Calculated properties

Compound	System	Method	Result
gaseous SiH2(vinyl)	name: dihydrido(vinyl)silicon	ωB97X-D3(BJ)	Hirshfeld charge q(Si) 0.23 e; charge from Hirshfeld population analysis on each terminal H bound to the central Si -0.07 e; Hirshfeld partial charge on the CH=CH2 group -0.10 e; Si Hirshfeld spin population 0.76; Hirshfeld spin population ρ_spin of each single-atom H substituent on the central Si 0.04; Hirshfeld ρ_spin(vinyl) 0.15
gaseous SiHFI⁺	singlet, cation of: fluoroiodosilyl radical	ωB97X-D3(BJ)	Hirshfeld charge q(Si) 0.72 e; Hirshfeld charge q(H) 0.04 e; Hirshfeld charge q(F) -0.10 e; Hirshfeld charge q(I) 0.34 e
gaseous SiHFClBr	name: bromochlorofluorosilane	ωB97X-D3(BJ)	Hirshfeld charge q(Si) 0.41 e; Hirshfeld charge q(H) -0.05 e; Hirshfeld charge q(F) -0.19 e; Hirshfeld charge q(Cl) -0.09 e; Hirshfeld charge q(Br) -0.07 e
gaseous SiPhCl2	name: dichloro(phenyl)silicon	ωB97X-D3(BJ)	Hirshfeld charge q(Si) 0.28 e; Hirshfeld charge on the phenyl ligand -0.04 e; Hirshfeld charge per Cl atom -0.12 e; Si Hirshfeld spin population 0.67; Hirshfeld spin population on the phenyl ligand 0.13; Hirshfeld ρs per Cl atom 0.10